DFT results

PBE0-D3(BJ)//ωB97X-D3(BJ) gives the gas-phase dissociative electron attachment e⁻ + W(CF3)Cl5 → W(CF3)Cl4⁻ + Cl (remark: not checked against measurements) a thermochemical threshold at 0 K of -1.40 eV.

r2SCAN gives the recoil ejection of SiH from the surface of Si(100)-(2×1), with one NH2 and one H on each dimer, and every NH2 on the same side of the row (kick along the outward normal to the group SiH as a whole, which has 3 Si-Si bonds to the surface and whose Si lies 2.28 Å below the highest atom, 1.18 nm² cell at 0 K) a mean length of its Si-Si bonds to the surface (before the kick) of 2.38 Å, a Si-H bond length within the group (before the kick) of 1.50 Å and a Q_Bader(group) before recoil of -0.06 e.